First-principles data

formula; symmetry; case; theory; remark; S 2p core-level binding energy shift relative to substitutional S on the O site in charge state 0 [eV]
monoclinic hafnium oxide; P21/c; complex formed by a Cu interstitial defect and S at the O position, charge -1, on the O site with 3 Hf at 2.04 to 2.14 Å, atom: S with 4 Hf at 2.38 to 2.69 Å, 1 Cu at 2.49 Å and 7 O at 2.57 to 3.00 Å, part of the defect; HSE06 ΔSCF on r²SCAN geometries; such values missed their lab check, which had only other elements; -0.23